Ba3 In1 La1 O6 (11$\bar{2}$0) [R$\bar{3}$c], outermost layer 2 Ba, subsurface 2 O, from the bulk band edges
functional: r2SCAN
ionization potential: 3.77 eV

B2 Ba2 Cd1 O6 (20$\bar{1}$) [C2/m], outermost layer O, subsurface B, from the bulk band edges
functional: r2SCAN
ionization potential: 6.23 eV

chromium tetrafluoride (CrF$_{4}$) [C2/c], (310) slab, outermost layer F, subsurface half a plane of F, F, half a plane of F, F, F, Cr$_{2}$F, 2 F, half a plane of F, F, 2 Cr, 3 F, half a plane of F and F, from the bulk band edges
functional: r²SCAN+U+rVV10
ionization potential: 9.39 eV

S1 Se3 Sn2 ($\bar{1}$11) [P$\bar{1}$], outermost layer Se, subsurface S, from the bulk band edges
functional: r²SCAN+rVV10
ionization potential: 6.29 eV

silicon diselenide (SiSe$_{2}$) [P2$_{1}$/c], (110) slab, outermost layer Se, subsurface Se and SiSe$_{2}$, from the bulk band edges
functional: r²SCAN+rVV10
ionization potential: 6.39 eV

rhombohedral lanthanum orthoferrite (10$\bar{1}$1) [R$\bar{3}$c], outermost layer half a plane of LaO, subsurface O, from the bulk band edges
functional: r²SCAN+U
ionization potential: 4.87 eV

Ga2 O4 Sn1 (010) [Ama2], outermost layer Sn, subsurface 2 O, from the bulk band edges
functional: r2SCAN
ionization potential: 5.91 eV

chalcopyrite silver aluminium sulfide (101) [I$\bar{4}$2d], outermost layer S, subsurface Al, from the bulk band edges
functional: r2SCAN
ionization potential: 6.45 eV

silver tetrachloroaurate (AgAuCl$_{4}$) [C2/c], (001) slab, outermost layer half a plane of Ag, subsurface Cl, from the bulk band edges
functional: HSE06
ionization potential: 7.60 eV

Cl1 Cs1 Mn2 O7 V2 (001) [Pma2], outermost layer Cs, subsurface 2 O, from the bulk band edges
functional: HSE06
ionization potential: 4.03 eV

Ge1 Ni4 O8 Ti1 (311) [F$\bar{4}$3m], outermost layer half a plane of Ni, subsurface 4 O and Ge, from the bulk band edges
functional: r²SCAN+U
ionization potential: 6.69 eV

NaLiCO3 [P1], (011) surface, ending in Na over O, from the bulk band edges
functional: HSE06
ionization potential: 6.01 eV

Ba1 Hf1 Te3 (101) [Pnma], outermost layer half a plane of Te, subsurface Ba, from the bulk band edges
functional: r²SCAN+rVV10
ionization potential: 4.58 eV

Cs3Tl2Cl9 [R-3c], (01-12) surface, ending in half a plane of CsCl over 2 Cl, from the bulk band edges
functional: r²SCAN+rVV10
ionization potential: 7.31 eV

AgZn2GaS4 [I-42m], (001) surface, ending in half a plane of Zn over 2 S, from the bulk band edges
functional: HSE06
ionization potential: 6.20 eV

O24 P6 V4 Zn3 (010) [P$\bar{1}$], outermost layer O (out of VO$_{3}$), subsurface VO$_{2}$ (out of VO$_{3}$) and P, from the bulk band edges
functional: HSE06
ionization potential: 7.13 eV

MnAl$_{2}$(PO$_{4}$)$_{2}$(OH)$_{2}$·8H$_{2}$O (10$\bar{3}$) [P$\bar{1}$], outermost layer 2 O, subsurface O$_{2}$H$_{6}$, from the bulk band edges
functional: HSE06
ionization potential: 6.93 eV

O7 V1 Y3 (110) [C222$_{1}$], outermost layer O, subsurface O and O, from the bulk band edges
functional: r2SCAN
ionization potential: 6.54 eV

anglesite (lead(II) sulfate) [Pnma], (001) slab, outermost layer O, subsurface O and Pb, from the bulk band edges
functional: HSE06
ionization potential: 8.40 eV

C4H6AgN3 [I-42d], (110) surface, ending in H over H, half a plane of C, H, N, C, H, CN, half a plane of C, NH, AgH and H, from the bulk band edges
functional: HSE06
ionization potential: 6.45 eV

B6 Ba7 Fe1 O18 (100) [P$\bar{1}$], outermost layer Ba, subsurface 2 O, from the bulk band edges
functional: r2SCAN
ionization potential: 3.86 eV

B1 Ba1 La1 S4 (10$\bar{1}$) [P2$_{1}$/m], outermost layer B, subsurface S, from the bulk band edges
functional: r2SCAN
ionization potential: 5.12 eV

BaSeF6 [R-3m], (11-20) surface, ending in 2 F over BaSeF2, from the bulk band edges
functional: HSE06
ionization potential: 7.50 eV

DyAgSe2 [P212121], (001) surface, ending in Se over DyAg, Se and Se, from the bulk band edges
functional: HSE06
remark: 4f levels left out
ionization potential: 6.35 eV